Formula; Space group; System; expt.; Theory; Remark; Result
cubic CdNa6Br8; No. 225; -; -; PBEsol; -; formation enthalpy -1.54 eV per atom
Hf2CN; P4/mmm; neutral Hf vacancy (next to 4 C and 2 N), 32-atom cell; -; PBEsol; -; electronic density of states near the Fermi level (within about 0.4 eV) 0.213 states/eV per atom
rhombohedral Al2GaScO6; No. 146; -; -; MACE-MPA-0 (machine-learned potential); -; "Voigt–Reuss–Hill shear modulus 102.2 GPa; Young's modulus E in the Hill approximation 260.6 GPa; Γ-point frequency of the computational cell's topmost phonon branch 686.5 cm^-1; polycrystalline Poisson's ratio ν (Hill average) 0.276; longitudinal acoustic velocity (polycrystalline average) 8.537 km s⁻¹; vt (polycrystal) 4.752 km s⁻¹"
triclinic ZnMgBr4; No. 2; -; -; PET-OMat-S+D3(BJ) (machine-learned potential); -; cell volume per atom 25.9 A^3/atom
rhombohedral Sb; No. 166; (0001) surface, 18.4 Å film; -; PBEsol; -; "mean NN distance 2.926 angstrom; geometric slab thickness excluding atomic radii 16.32 angstrom; shortest interatomic distance 2.924 angstrom"
monoclinic Cd2BeMg2Te5; No. 8; -; -; r2SCAN; -; "unit cell dimension a 7.749 angstrom; unit-cell parameter b 4.474 angstrom; unit-cell edge length c 18.69 angstrom"
CoNiGeSi; P21/m; -; -; PBE; -; electronic density of states near the Fermi level (within about 0.2 eV) 0.379 states/eV per atom
MAX-phase GaMo2C; -; neutral missing carbon atom, 32-atom cell; -; LDA; -; electronic density of states near the Fermi level (within about 0.4 eV) 0.535 states/eV per atom
monoclinic SnHfC2; No. 8; -; -; PET-MAD-S 1.6 (machine-learned potential); -; "Voigt–Reuss–Hill shear modulus 56.69 GPa; Young's modulus E in the Hill approximation 150.7 GPa; Γ-point frequency of the computational cell's topmost phonon branch 664.9 cm^-1; polycrystalline Poisson's ratio ν (Hill average) 0.329; longitudinal acoustic velocity (polycrystalline average) 5.150 km s⁻¹; vt (polycrystal) 2.599 km s⁻¹"
hexagonal Pt2NaSe3; No. 186; antimony at the selenium position (site 2 of 2), 1 in 12; -; PET-OMat-S (machine-learned potential); -; substitution energy E_sub 0.84 eV
tetragonal BiOI; No. 129; -; smallest direct gap = 1.94 eV (298 K, optical absorption); revPBE+D3(BJ); -; computed minimum direct band gap 1.815 eV
hexagonal NbTaC2; No. 187; tungsten at the niobium position, 1 in 9; -; optB88-vdW; -; electronic density of states near the Fermi level (within about 0.4 eV) 0.702 states/eV per atom
wollastonite (CaSiO3); P-1; Ga substituting for Si (site 2 of 3), 1 in 6; -; MACE-MPA-0 (machine-learned potential); -; substitution energy E_sub 4.89 eV
monoclinic PdFeSi2; No. 4; (001) surface, 4.7 Å film; -; optB86b-vdW; doubtful; ionization potential (IP) 4.97 eV
Ca2OsH6; Fm-3m; (111) surface, 16.5 Å film; -; PBEsol; -; surface energy γ 0.59 J m⁻²
Ca2SnGe2; P4/mbm; neutral Sn-on-Ca antisite, 30-atom cell; -; AM05; -; electronic density of states near the Fermi level (within about 0.4 eV) 0.422 states/eV per atom
WMo2TiSe8; P-6m2; neutral Ti-on-Mo antisite, 36-atom cell; -; PBE; -; electronic density of states near the Fermi level (within about 0.4 eV) 0.318 states/eV per atom
rhombohedral Al2Sc2YN5; No. 160; neutral missing scandium atom (site 2 of 2), 40-atom cell; -; BLYP; doubtful: the moment doesn't fit the electron count, so bands are partly filled on this k-mesh; "net μ_spin per cell 1.185 μB; largest atomic spin magnetic moment 0.140 μB"
orthorhombic Al3N2As; No. 44; neutral antisite arsenic on the aluminum sublattice (4-fold site), 30-atom cell; -; PBE; -; greatest distance moved by any host atom 0.310 angstrom
monoclinic In2SSe2; No. 8; sheet, 1 layer; -; PBE+D3(BJ); -; formation enthalpy -0.49 eV per atom
rhombohedral CdCl2; No. 166; antimony at the cadmium position, 14.3% Sb; -; PBE+D3(BJ); -; "net μ_spin per cell 0.998 μB; largest atomic spin magnetic moment 0.349 μB"
cubic Al4As3P; No. 215; -; -; LAK; -; cell volume per atom 22.8 A^3/atom
Ge3N4; -; (0001) film, about 8 Å thick, with As for the outermost N; -; PBE; -; electron affinity 4.59 eV
In3La; -; (111) film, about 8 Å thick, with Pb for the outermost In; -; rev-vdW-DF2; -; electronic density of states near the Fermi level (within about 0.2 eV) 0.463 states/eV per atom